Relaxed structures from a DFT study of an adlayer of cod on Ir(100)

They can include metastable forms and reference structures, such as a clean host or a free molecule. Learned potentials proposed many of the starting structures, and made any amorphous part.

A slab (C32H48Ir80), relaxed in rev-vdW-DF2 with the first 48 atoms held:
160
Lattice="10.9144 0 0 0 10.9144 0 0 0 27.5" pbc="T T F"
Ir 0 0 6
Ir 2.729 0 6
Ir 5.457 0 6
Ir 8.186 0 6
Ir 0 2.729 6
Ir 2.729 2.729 6
Ir 5.457 2.729 6
Ir 8.186 2.729 6
Ir 0 5.457 6
Ir 2.729 5.457 6
Ir 5.457 5.457 6
Ir 8.186 5.457 6
Ir 0 8.186 6
Ir 2.729 8.186 6
Ir 5.457 8.186 6
Ir 8.186 8.186 6
Ir 1.364 1.364 7.929
Ir 4.093 1.364 7.929
Ir 6.822 1.364 7.929
Ir 9.55 1.364 7.929
Ir 1.364 4.093 7.929
Ir 4.093 4.093 7.929
Ir 6.822 4.093 7.929
Ir 9.55 4.093 7.929
Ir 1.364 6.822 7.929
Ir 4.093 6.822 7.929
Ir 6.822 6.822 7.929
Ir 9.55 6.822 7.929
Ir 1.364 9.55 7.929
Ir 4.093 9.55 7.929
Ir 6.822 9.55 7.929
Ir 9.55 9.55 7.929
Ir 0 0 9.859
Ir 2.729 0 9.859
Ir 5.457 0 9.859
Ir 8.186 0 9.859
Ir 0 2.729 9.859
Ir 2.729 2.729 9.859
Ir 5.457 2.729 9.859
Ir 8.186 2.729 9.859
Ir 0 5.457 9.859
Ir 2.729 5.457 9.859
Ir 5.457 5.457 9.859
Ir 8.186 5.457 9.859
Ir 0 8.186 9.859
Ir 2.729 8.186 9.859
Ir 5.457 8.186 9.859
Ir 8.186 8.186 9.859
Ir 1.364 1.367 11.817
Ir 4.096 1.364 11.829
Ir 6.823 1.369 11.817
Ir 9.548 1.368 11.83
Ir 1.363 4.097 11.817
Ir 4.09 4.093 11.829
Ir 6.822 4.096 11.817
Ir 9.553 4.096 11.83
Ir 1.364 6.824 11.817
Ir 4.096 6.821 11.829
Ir 6.823 6.826 11.817
Ir 9.548 6.825 11.83
Ir 1.363 9.554 11.817
Ir 4.09 9.55 11.829
Ir 6.822 9.553 11.817
Ir 9.553 9.554 11.83
Ir 0.001 0.006 13.626
Ir 2.724 0.014 13.633
Ir 5.462 2.743 13.633
Ir 8.185 2.735 13.626
Ir 0.001 5.464 13.626
Ir 2.724 5.471 13.633
Ir 5.462 8.2 13.633
Ir 8.185 8.192 13.626
Ir 5.479 0.007 13.693
Ir 8.166 0.005 13.701
Ir 0.02 2.733 13.702
Ir 2.707 2.736 13.693
Ir 5.479 5.465 13.693
Ir 8.167 5.462 13.701
Ir 0.02 8.191 13.701
Ir 2.707 8.193 13.693
C 6.063 0.09 15.756
C 7.563 0.153 15.762
C 2.124 2.819 15.756
C 0.625 2.88 15.762
C 6.064 5.546 15.756
C 7.564 5.609 15.762
C 0.624 8.338 15.762
C 2.124 8.275 15.756
H 5.501 2.18 15.909
H 2.684 4.911 15.908
H 5.502 7.638 15.91
H 2.686 10.366 15.909
H 7.9 1.177 16.005
H 0.287 3.903 16.006
H 7.901 6.633 16.006
H 0.288 9.362 16.006
H 2.46 1.843 16.142
H 5.729 4.57 16.142
H 2.459 7.299 16.142
H 5.729 10.028 16.142
H 9.769 1.829 16.407
H 9.336 4.56 16.405
H 9.767 7.29 16.407
H 9.336 10.02 16.406
H 0.334 0.861 16.481
H 4.271 1.042 16.491
C 5.355 1.227 16.481
H 7.858 3.591 16.481
H 3.916 3.774 16.489
C 2.831 3.957 16.48
H 0.331 6.32 16.482
H 4.272 6.5 16.492
C 5.356 6.684 16.482
H 7.858 9.049 16.482
H 3.917 9.229 16.49
C 2.832 9.413 16.48
C 10.837 1.872 16.667
C 8.268 4.602 16.666
C 10.835 7.331 16.667
C 8.268 10.061 16.667
C 5.863 1.467 17.923
H 6.894 1.855 17.873
C 2.325 4.197 17.922
H 1.293 4.584 17.874
C 5.865 6.924 17.923
H 6.896 7.311 17.874
C 2.325 9.653 17.922
H 1.294 10.041 17.874
C 0.024 2.229 18.177
C 8.168 4.959 18.176
C 0.021 7.689 18.177
C 8.168 10.419 18.177
H 8.506 0.549 18.286
H 10.598 3.273 18.288
H 8.508 6.004 18.286
H 10.597 8.734 18.287
H 5.248 2.263 18.37
H 2.939 4.993 18.368
H 5.25 7.719 18.371
H 2.941 10.448 18.369
H 10.208 1.608 18.72
H 8.9 4.339 18.718
H 10.204 7.07 18.72
H 8.9 9.8 18.719
C 5.819 0.224 18.755
C 1.367 2.069 18.832
C 2.371 2.954 18.754
C 6.826 4.796 18.832
C 5.82 5.68 18.755
C 1.365 7.526 18.832
C 2.37 8.409 18.754
C 6.825 10.255 18.832
H 4.885 0.008 19.285
H 3.306 2.74 19.284
H 4.887 5.465 19.285
H 3.304 8.194 19.284
H 1.514 1.165 19.43
H 6.681 3.892 19.431
H 1.51 6.622 19.431
H 6.68 9.351 19.431

A slab (C32H48Ir80), relaxed in rev-vdW-DF2 with the first 48 atoms held:
160
Lattice="10.9144 0 0 0 10.9144 0 0 0 27.5" pbc="T T F"
Ir 0 0 6
Ir 2.729 0 6
Ir 5.457 0 6
Ir 8.186 0 6
Ir 0 2.729 6
Ir 2.729 2.729 6
Ir 5.457 2.729 6
Ir 8.186 2.729 6
Ir 0 5.457 6
Ir 2.729 5.457 6
Ir 5.457 5.457 6
Ir 8.186 5.457 6
Ir 0 8.186 6
Ir 2.729 8.186 6
Ir 5.457 8.186 6
Ir 8.186 8.186 6
Ir 1.364 1.364 7.929
Ir 4.093 1.364 7.929
Ir 6.822 1.364 7.929
Ir 9.55 1.364 7.929
Ir 1.364 4.093 7.929
Ir 4.093 4.093 7.929
Ir 6.822 4.093 7.929
Ir 9.55 4.093 7.929
Ir 1.364 6.822 7.929
Ir 4.093 6.822 7.929
Ir 6.822 6.822 7.929
Ir 9.55 6.822 7.929
Ir 1.364 9.55 7.929
Ir 4.093 9.55 7.929
Ir 6.822 9.55 7.929
Ir 9.55 9.55 7.929
Ir 0 0 9.859
Ir 2.729 0 9.859
Ir 5.457 0 9.859
Ir 8.186 0 9.859
Ir 0 2.729 9.859
Ir 2.729 2.729 9.859
Ir 5.457 2.729 9.859
Ir 8.186 2.729 9.859
Ir 0 5.457 9.859
Ir 2.729 5.457 9.859
Ir 5.457 5.457 9.859
Ir 8.186 5.457 9.859
Ir 0 8.186 9.859
Ir 2.729 8.186 9.859
Ir 5.457 8.186 9.859
Ir 8.186 8.186 9.859
Ir 1.348 1.365 11.835
Ir 4.093 1.367 11.81
Ir 6.823 1.363 11.812
Ir 9.568 1.365 11.835
Ir 1.367 4.096 11.813
Ir 4.109 4.092 11.833
Ir 6.804 4.09 11.837
Ir 9.552 4.092 11.811
Ir 1.347 6.825 11.838
Ir 4.092 6.825 11.81
Ir 6.824 6.821 11.812
Ir 9.569 6.821 11.837
Ir 1.366 9.549 11.814
Ir 4.107 9.549 11.834
Ir 6.803 9.547 11.837
Ir 9.55 9.545 11.811
Ir 2.722 0.004 13.616
Ir 2.741 2.73 13.619
Ir 8.198 2.728 13.624
Ir 2.725 5.461 13.617
Ir 8.181 5.452 13.62
Ir 2.739 8.186 13.627
Ir 8.196 8.186 13.626
Ir 8.18 10.911 13.615
Ir 5.443 0.032 13.695
Ir 5.471 2.693 13.711
Ir 0.016 2.766 13.699
Ir 10.906 5.427 13.706
Ir 5.444 5.49 13.689
Ir 0.013 8.219 13.712
Ir 5.47 8.152 13.707
Ir 10.903 10.88 13.697
C 5.463 6.054 15.75
C 5.441 0.589 15.762
C 5.544 2.088 15.78
C 0.072 3.342 15.766
C 0.01 4.843 15.775
C 5.568 7.553 15.772
C 0.028 8.817 15.781
C 10.9 10.319 15.766
H 7.715 7.825 15.938
H 7.685 2.366 15.986
H 6.424 5.598 16.045
H 6.396 0.132 16.076
H 10.035 2.92 16.13
H 0.981 5.251 16.101
H 9.973 8.424 16.129
H 2.142 8.482 16.118
H 0.958 10.728 16.094
H 4.611 2.523 16.174
H 2.181 3.262 16.229
H 8.814 5.124 16.161
H 4.643 7.989 16.182
H 9.617 1.076 16.263
H 1.379 1.687 16.253
H 4.117 4.441 16.286
H 4.08 9.894 16.276
H 8.818 10.417 16.337
H 3.369 0.598 16.372
H 3.403 6.055 16.418
C 6.751 2.626 16.541
C 1.249 2.743 16.531
C 6.79 8.079 16.514
C 4.288 0.017 16.581
C 9.763 0.031 16.57
H 6.715 3.724 16.581
C 9.787 5.424 16.607
C 4.33 5.476 16.591
H 9.816 6.522 16.581
H 1.11 7.122 16.583
C 1.171 8.219 16.593
H 6.757 9.178 16.571
H 7.179 6.403 17.83
H 7.141 0.976 17.897
C 6.947 7.475 17.936
C 6.878 2.045 17.978
C 4.586 0.005 18.105
C 10.028 0.014 18.1
C 1.082 2.809 18.072
H 9.514 3.876 18.106
C 9.819 4.936 18.085
C 4.686 5.458 18.101
C 1.205 8.723 18.065
H 1.555 9.77 18.064
H 5.675 4.98 18.195
H 5.558 10.414 18.236
H 0.139 0.381 18.26
H 0.09 2.398 18.314
H 7.823 7.942 18.408
H 1.823 2.124 18.515
H 7.725 2.546 18.476
H 9.355 0.745 18.575
H 3.977 4.785 18.601
H 1.969 8.136 18.6
H 3.838 10.268 18.587
C 1.212 4.157 18.708
C 0.246 5.084 18.738
H 9.056 5.498 18.65
C 4.615 1.329 18.815
C 5.632 2.202 18.796
C 4.704 6.779 18.813
C 5.722 7.65 18.781
C 10.8 8.637 18.776
C 9.874 9.605 18.776
H 2.159 4.383 19.205
H 0.463 6.023 19.249
H 10.568 7.714 19.311
H 8.94 9.436 19.321
H 3.742 1.574 19.429
H 5.542 3.115 19.389
H 3.828 7.021 19.425
H 5.644 8.57 19.366

A slab (C40H60Ir80), relaxed in rev-vdW-DF2 with the first 48 atoms held:
180
Lattice="10.9144 0 0 0 10.9144 0 0 0 27.5" pbc="T T F"
Ir 0 0 6
Ir 2.729 0 6
Ir 5.457 0 6
Ir 8.186 0 6
Ir 0 2.729 6
Ir 2.729 2.729 6
Ir 5.457 2.729 6
Ir 8.186 2.729 6
Ir 0 5.457 6
Ir 2.729 5.457 6
Ir 5.457 5.457 6
Ir 8.186 5.457 6
Ir 0 8.186 6
Ir 2.729 8.186 6
Ir 5.457 8.186 6
Ir 8.186 8.186 6
Ir 1.364 1.364 7.929
Ir 4.093 1.364 7.929
Ir 6.822 1.364 7.929
Ir 9.55 1.364 7.929
Ir 1.364 4.093 7.929
Ir 4.093 4.093 7.929
Ir 6.822 4.093 7.929
Ir 9.55 4.093 7.929
Ir 1.364 6.822 7.929
Ir 4.093 6.822 7.929
Ir 6.822 6.822 7.929
Ir 9.55 6.822 7.929
Ir 1.364 9.55 7.929
Ir 4.093 9.55 7.929
Ir 6.822 9.55 7.929
Ir 9.55 9.55 7.929
Ir 0 0 9.859
Ir 2.729 0 9.859
Ir 5.457 0 9.859
Ir 8.186 0 9.859
Ir 0 2.729 9.859
Ir 2.729 2.729 9.859
Ir 5.457 2.729 9.859
Ir 8.186 2.729 9.859
Ir 0 5.457 9.859
Ir 2.729 5.457 9.859
Ir 5.457 5.457 9.859
Ir 8.186 5.457 9.859
Ir 0 8.186 9.859
Ir 2.729 8.186 9.859
Ir 5.457 8.186 9.859
Ir 8.186 8.186 9.859
Ir 1.359 1.36 11.816
Ir 4.076 1.386 11.809
Ir 6.81 1.381 11.798
Ir 9.537 1.38 11.802
Ir 6.811 4.1 11.833
Ir 9.562 4.084 11.826
Ir 1.362 6.817 11.828
Ir 4.08 6.799 11.831
Ir 6.846 6.836 11.827
Ir 9.557 6.804 11.801
Ir 1.359 9.533 11.78
Ir 4.094 9.533 11.79
Ir 6.829 9.554 11.809
Ir 9.541 9.556 11.806
Ir 1.402 4.064 11.874
Ir 4.074 4.111 11.868
Ir 0.007 0.068 13.65
Ir 5.455 2.741 13.62
Ir 10.908 2.718 13.636
Ir 8.199 5.451 13.628
Ir 2.726 8.176 13.62
Ir 2.738 10.846 13.578
Ir 5.427 10.908 13.591
Ir 8.131 0.075 13.669
Ir 8.178 2.73 13.723
Ir 0.024 5.466 13.662
Ir 5.483 5.504 13.708
Ir 0.041 8.144 13.748
Ir 5.457 8.185 13.668
Ir 8.166 8.174 13.651
Ir 2.699 5.458 13.81
Ir 2.716 2.648 13.912
H 8.689 9.29 15.124
H 10.312 10.694 15.226
C 10.786 9.529 15.329
C 9.621 8.653 15.433
H 2.387 0.547 15.615
H 4.487 1.265 15.613
C 7.947 0.601 15.74
C 7.733 2.073 15.749
C 0.516 5.734 15.725
C 5.51 6.25 15.732
C 5.608 7.741 15.745
H 5.966 10.737 15.747
H 6.648 2.283 15.777
H 1.897 9.674 15.776
C 2.439 1.624 15.874
C 3.79 2.073 15.876
H 1.903 4.146 15.925
C 1.901 5.237 15.91
H 0.523 6.824 15.855
H 9.378 5.34 16
H 4.489 5.959 15.97
H 6.633 8.025 16.022
H 8.931 0.405 16.198
H 3.585 8.255 16.208
H 0.379 1.77 16.348
H 10.433 3.982 16.297
H 4.242 4.078 16.427
H 6.502 4.458 16.352
H 7.527 5.876 16.357
H 4.682 9.578 16.413
C 0.961 9.708 16.37
C 6.864 10.705 16.417
C 10.323 5.051 16.494
H 7.14 9.648 16.461
H 8.445 3.863 16.62
C 6.513 5.522 16.604
C 4.591 8.501 16.591
H 8.532 7.319 16.709
H 0.871 10.734 16.716
C 1.339 2.002 16.846
H 5.456 2.92 16.839
C 4.373 3.072 16.828
C 9.388 8.001 16.757
H 9.498 2.472 16.888
C 8.45 2.806 16.869
H 2.831 6.856 16.921
H 1.319 3.084 17
H 10.252 7.397 17.005
C 2.607 5.811 17.14
H 1.265 7.781 17.225
H 3.574 5.328 17.257
H 9.22 10.055 17.464
C 1.257 8.816 17.576
H 5.946 1.267 17.655
C 6.379 0.273 17.799
H 2.307 9.033 17.807
C 9.158 9.037 17.877
C 10.134 5.288 18.025
C 6.242 5.677 18.127
C 4.626 8.222 18.128
H 5.544 10.544 18.099
H 9.06 5.192 18.233
H 8.133 8.928 18.228
H 0.631 0.51 18.318
C 1.336 1.349 18.271
C 7.89 2.705 18.312
H 6.805 2.892 18.283
C 3.842 3.01 18.275
H 2.843 3.451 18.278
H 5.161 5.553 18.294
H 10.383 6.322 18.295
H 4.064 7.301 18.321
C 2 5.824 18.598
H 4.07 9.033 18.627
H 6.727 4.846 18.651
H 1.312 6.673 18.689
C 6.683 6.951 18.771
C 5.96 8.077 18.79
C 7.405 0.352 18.885
C 2.641 0.914 18.88
C 3.754 1.655 18.909
H 0.893 2.103 18.939
H 8.319 3.541 18.88
H 4.472 3.665 18.899
C -0.001 4.408 18.941
C 0.514 8.912 18.881
C 10.103 8.97 19.032
C 8.135 1.451 19.083
C 1.289 4.65 19.2
H 2.855 6.073 19.249
H 7.652 6.937 19.283
H 6.34 8.932 19.348
H 4.629 1.28 19.445
H 10.405 3.57 19.426
H 2.637 10.865 19.402
H 7.58 10.4 19.524
H 1.141 8.883 19.779
H 8.907 1.462 19.86
H 1.822 4.026 19.922
H 9.686 9.014 20.044

A slab (C40H60Ir80), relaxed in rev-vdW-DF2 with the first 48 atoms held:
180
Lattice="10.9144 0 0 0 10.9144 0 0 0 27.5" pbc="T T F"
Ir 0 0 6
Ir 2.729 0 6
Ir 5.457 0 6
Ir 8.186 0 6
Ir 0 2.729 6
Ir 2.729 2.729 6
Ir 5.457 2.729 6
Ir 8.186 2.729 6
Ir 0 5.457 6
Ir 2.729 5.457 6
Ir 5.457 5.457 6
Ir 8.186 5.457 6
Ir 0 8.186 6
Ir 2.729 8.186 6
Ir 5.457 8.186 6
Ir 8.186 8.186 6
Ir 1.364 1.364 7.929
Ir 4.093 1.364 7.929
Ir 6.822 1.364 7.929
Ir 9.55 1.364 7.929
Ir 1.364 4.093 7.929
Ir 4.093 4.093 7.929
Ir 6.822 4.093 7.929
Ir 9.55 4.093 7.929
Ir 1.364 6.822 7.929
Ir 4.093 6.822 7.929
Ir 6.822 6.822 7.929
Ir 9.55 6.822 7.929
Ir 1.364 9.55 7.929
Ir 4.093 9.55 7.929
Ir 6.822 9.55 7.929
Ir 9.55 9.55 7.929
Ir 0 0 9.859
Ir 2.729 0 9.859
Ir 5.457 0 9.859
Ir 8.186 0 9.859
Ir 0 2.729 9.859
Ir 2.729 2.729 9.859
Ir 5.457 2.729 9.859
Ir 8.186 2.729 9.859
Ir 0 5.457 9.859
Ir 2.729 5.457 9.859
Ir 5.457 5.457 9.859
Ir 8.186 5.457 9.859
Ir 0 8.186 9.859
Ir 2.729 8.186 9.859
Ir 5.457 8.186 9.859
Ir 8.186 8.186 9.859
Ir 1.36 1.362 11.805
Ir 4.087 1.381 11.803
Ir 6.816 1.375 11.802
Ir 9.546 1.368 11.807
Ir 6.811 4.086 11.842
Ir 9.556 4.085 11.821
Ir 1.35 6.83 11.837
Ir 4.076 6.801 11.838
Ir 6.837 6.822 11.819
Ir 9.554 6.808 11.808
Ir 1.358 9.542 11.792
Ir 4.091 9.535 11.798
Ir 6.826 9.549 11.807
Ir 9.543 9.552 11.806
Ir 1.4 4.078 11.859
Ir 4.086 4.12 11.855
Ir 0 0.063 13.641
Ir 5.459 2.734 13.629
Ir 10.903 2.728 13.62
Ir 8.2 5.452 13.629
Ir 2.729 8.173 13.622
Ir 8.167 8.177 13.617
Ir 2.734 10.837 13.614
Ir 5.437 10.893 13.588
Ir 8.157 0.051 13.661
Ir 8.184 2.713 13.737
Ir 0.019 5.469 13.661
Ir 5.497 5.492 13.715
Ir 5.466 8.169 13.684
Ir 2.717 2.704 13.81
Ir 2.695 5.457 13.803
Ir 10.906 8.189 13.762
H 2.637 0.392 15.449
H 8.844 9.387 15.369
H 4.631 1.31 15.489
C 0.033 9.44 15.517
H 10.745 10.595 15.464
C 2.551 1.541 15.592
C 9.693 8.729 15.627
C 7.966 0.53 15.742
C 3.882 2.09 15.706
C 0.513 5.648 15.718
H 5.95 10.713 15.669
C 7.774 2.006 15.767
H 6.695 2.234 15.807
C 5.546 6.175 15.753
C 5.658 7.664 15.764
H 1.896 8.471 15.834
H 0.457 1.667 15.943
H 1.961 4.104 15.924
C 1.907 5.192 15.914
H 4.504 5.909 15.938
H 0.5 6.729 15.883
H 9.385 5.18 15.998
H 6.683 7.942 16.044
H 8.929 0.283 16.224
H 3.644 8.121 16.204
H 10.484 3.853 16.262
H 4.187 4.072 16.422
H 6.526 4.377 16.383
H 8.502 7.192 16.406
C 1.256 9.189 16.388
H 4.689 9.483 16.412
H 7.083 9.59 16.379
H 1.861 10.097 16.424
C 6.837 10.654 16.36
C 1.391 1.839 16.517
C 10.345 4.915 16.476
H 7.501 5.809 16.587
C 4.626 8.407 16.603
H 1.381 2.911 16.735
H 8.491 3.767 16.686
C 6.477 5.425 16.693
C 9.351 7.801 16.741
H 5.428 2.936 16.842
C 4.342 3.048 16.764
H 9.536 2.361 16.939
C 8.49 2.705 16.906
H 10.155 7.108 16.909
H 2.591 6.873 17.002
H 3.6 5.482 17.183
C 2.559 5.794 17.156
H 5.891 1.199 17.603
H 0.651 0.211 17.739
C 6.313 0.197 17.735
H 0.788 7.587 17.708
C 1.122 8.618 17.808
C 1.283 1.093 17.863
H 8.039 9.044 17.909
C 10.19 5.132 18.015
H 5.472 10.463 18.003
H 2.702 3.285 18.104
C 4.588 8.147 18.144
C 8.931 8.428 18.071
C 3.713 2.881 18.157
H 4.956 5.374 18.243
C 6.048 5.481 18.192
H 2.149 8.552 18.19
C 7.887 2.576 18.329
H 6.806 2.773 18.261
H 9.116 5.088 18.251
H 10.502 6.146 18.298
H 3.933 7.288 18.318
H 0.693 1.743 18.532
C 2.553 0.715 18.574
H 4.078 9.013 18.596
C 3.625 1.499 18.721
H 6.457 4.599 18.699
C 2.078 5.604 18.666
H 8.552 7.592 18.675
C 7.318 0.227 18.839
H 8.301 3.396 18.933
H 4.267 3.523 18.859
C 0.034 4.196 18.89
H 1.482 6.484 18.947
C 5.835 7.879 18.928
C 9.872 9.173 18.949
C 0.282 9.279 18.855
C 6.443 6.689 18.979
C 8.082 1.297 19.073
H 2.572 10.649 19.059
C 1.321 4.41 19.178
H 4.467 1.134 19.314
H 10.428 3.339 19.326
H 3.001 5.693 19.263
H 7.436 10.253 19.458
H 6.218 8.684 19.559
H 0.8 9.831 19.643
H 7.293 6.564 19.658
H 9.397 9.649 19.812
H 8.839 1.267 19.863
H 1.83 3.738 19.874

A slab (C40H60Ir80), relaxed in rev-vdW-DF2 with the first 48 atoms held:
180
Lattice="10.9144 0 0 0 10.9144 0 0 0 27.5" pbc="T T F"
Ir 0 0 6
Ir 2.729 0 6
Ir 5.457 0 6
Ir 8.186 0 6
Ir 0 2.729 6
Ir 2.729 2.729 6
Ir 5.457 2.729 6
Ir 8.186 2.729 6
Ir 0 5.457 6
Ir 2.729 5.457 6
Ir 5.457 5.457 6
Ir 8.186 5.457 6
Ir 0 8.186 6
Ir 2.729 8.186 6
Ir 5.457 8.186 6
Ir 8.186 8.186 6
Ir 1.364 1.364 7.929
Ir 4.093 1.364 7.929
Ir 6.822 1.364 7.929
Ir 9.55 1.364 7.929
Ir 1.364 4.093 7.929
Ir 4.093 4.093 7.929
Ir 6.822 4.093 7.929
Ir 9.55 4.093 7.929
Ir 1.364 6.822 7.929
Ir 4.093 6.822 7.929
Ir 6.822 6.822 7.929
Ir 9.55 6.822 7.929
Ir 1.364 9.55 7.929
Ir 4.093 9.55 7.929
Ir 6.822 9.55 7.929
Ir 9.55 9.55 7.929
Ir 0 0 9.859
Ir 2.729 0 9.859
Ir 5.457 0 9.859
Ir 8.186 0 9.859
Ir 0 2.729 9.859
Ir 2.729 2.729 9.859
Ir 5.457 2.729 9.859
Ir 8.186 2.729 9.859
Ir 0 5.457 9.859
Ir 2.729 5.457 9.859
Ir 5.457 5.457 9.859
Ir 8.186 5.457 9.859
Ir 0 8.186 9.859
Ir 2.729 8.186 9.859
Ir 5.457 8.186 9.859
Ir 8.186 8.186 9.859
Ir 1.371 1.368 11.788
Ir 4.086 1.381 11.826
Ir 6.818 1.365 11.811
Ir 9.541 1.371 11.786
Ir 6.812 4.085 11.821
Ir 9.558 4.107 11.83
Ir 1.351 6.802 11.835
Ir 4.102 6.808 11.815
Ir 6.829 6.814 11.809
Ir 9.536 6.844 11.839
Ir 1.372 9.529 11.795
Ir 4.1 9.55 11.811
Ir 6.827 9.548 11.811
Ir 9.557 9.555 11.81
Ir 1.363 4.111 11.864
Ir 4.072 4.067 11.879
Ir 8.199 0.072 13.636
Ir 8.175 2.736 13.618
Ir 5.476 5.455 13.628
Ir 0.015 8.179 13.622
Ir 5.449 8.17 13.604
Ir 0.009 10.866 13.637
Ir 2.732 10.878 13.588
Ir 5.461 0.026 13.663
Ir 10.886 2.708 13.655
Ir 2.764 5.491 13.713
Ir 8.206 5.48 13.662
Ir 2.746 8.171 13.683
Ir 2.635 2.648 13.751
Ir 5.458 2.696 13.759
Ir 10.891 5.458 13.771
Ir 8.173 8.202 13.787
H 0.231 0.398 15.368
C 0.238 1.605 15.434
H 6.307 9.398 15.487
H 8.309 10.532 15.509
C 8.405 9.379 15.59
C 1.687 1.922 15.691
C 8.761 5.647 15.711
C 2.906 6.189 15.734
C 5.438 0.46 15.762
C 5.178 1.921 15.803
H 10.129 4.065 15.81
C 3.009 7.677 15.754
H 10.155 8.183 15.819
C 7.134 8.748 15.766
H 3.51 10.456 15.779
H 2.241 0.987 15.872
H 9.096 1.916 15.949
H 4.102 2.088 15.872
C 10.145 5.151 15.857
H 8.754 6.72 15.906
H 6.725 5.16 16.023
H 1.886 5.905 15.99
H 4.043 7.965 15.983
H 6.446 0.269 16.167
H 7.847 3.83 16.206
H 4.004 4.42 16.247
H 1.018 8.143 16.279
H 10.378 9.839 16.286
H 1.658 3.914 16.381
C 9.659 9.016 16.365
C 10.071 1.896 16.476
C 7.697 4.884 16.463
H 4.909 5.893 16.459
H 2.088 9.486 16.506
H 4.742 9.482 16.528
C 4.393 10.515 16.45
C 3.913 5.45 16.598
H 5.853 7.295 16.577
C 2.016 8.401 16.65
H 5.872 3.706 16.695
C 1.995 2.944 16.755
H 10.222 2.914 16.841
H 3.081 3.025 16.819
H 6.957 2.326 16.935
C 5.902 2.644 16.923
C 6.775 7.813 16.871
H 0.119 6.717 16.999
H 7.52 7.046 16.976
H 0.955 5.2 17.103
C 10.876 5.642 17.107
H 9.32 0.119 17.437
C 9.901 1.002 17.707
H 3.418 1.061 17.656
C 3.868 0.076 17.816
H 9.107 7.54 17.794
C 9.537 8.541 17.824
C 7.591 5.035 18.013
C 3.536 5.449 18.108
H 3.045 10.326 18.096
C 1.458 2.753 18.204
H 2.446 5.328 18.189
C 2.035 8.067 18.176
H 10.562 8.407 18.189
H 5.535 8.964 18.191
H 4.244 2.682 18.313
H 0.499 3.263 18.26
H 6.524 5.004 18.279
H 7.935 6.029 18.33
H 1.421 7.17 18.325
C 6.481 8.424 18.251
H 9.222 1.55 18.386
C 5.331 2.522 18.362
C 0.206 0.603 18.483
H 3.976 4.561 18.574
C 10.396 5.445 18.608
C 1.274 1.367 18.731
H 1.508 8.889 18.686
C 8.36 4.038 18.806
C 8.774 9.335 18.837
C 4.85 0.172 18.935
H 2.13 3.302 18.882
H 5.727 3.369 18.94
H 9.789 6.312 18.901
C 3.95 6.642 18.903
H 6.248 7.566 18.904
C 3.319 7.82 18.903
H 0.186 10.53 18.95
C 7.457 9.26 19.001
C 5.57 1.275 19.146
C 9.656 4.223 19.073
H 7.849 3.15 19.187
H 0.405 5.535 19.206
H 2.052 0.97 19.387
H 4.83 6.515 19.539
H 3.706 8.621 19.537
H 9.336 9.959 19.533
H 4.971 10.232 19.601
H 10.177 3.5 19.705
H 7.023 9.828 19.829
H 6.304 1.307 19.958
